Simulation summary

Calculations on Zr8Cu2AsP in P4/m (at a pressure of 5 GPa) with r2SCAN yield an a of 6.443 Å, a c of 10.69 Å, a mass per unit volume of 7.204 g/cc, an avg. NN distance r_NN of 2.724 Å, a shortest Zr–X distance (X in the first shell) of 2.737 Å and a maximum first-shell bond length around zirconium of 3.484 Å.